Formula; Space group; Case; Functional; Remark; Electronic DOS in a window of about ±0.2 eV centered on the Fermi energy [states/eV per atom]
Pd4Au5; I4/mmm; (100) surface, 4.3 Å film; LDA; doubtful; 0.856